Formula & Case & Theory & Minimum F-Ru internuclear distance [Å] & F solute Bader net charge [e] & Segregation-induced normal expansion of the grain boundary, relative to the undecorated boundary [Å] \\
\hline
F at the symmetric (11-22)[1-100] tilt GB in Ru (hcp) & Ru-site substitution, solute areal density 4.23 nm⁻² & r²SCAN & 2.09 & -0.69 & -0.06 \\